Formula & System & Functional & Remark & lg of the substrate-to-substrate uptake rate ratio, Pt(111) divided by SiO2, T = 150 °C \\
\hline
bare Pt(111) surface relative to amorphous SiO2 with 4.1 OH nm⁻² & initial uptake of HfCl4 after the inhibitor acetic acid (100 Pa; a full layer wherever it stays), precursor partial pressure 10 Pa & transition-state theory on rev-vdW-DF2//r²SCAN+rVV10 (no better than guessing on published processes) & this method missed its lab check on sticking probabilities; first steps on ideal surfaces, not a film's selectivity; one patch of a glass that a learned potential made; the slab has a lower form; this approach missed its lab check on selectivity; uptake on Pt(111) is rough; uptake on SiO2 may be too low & 5.0 \\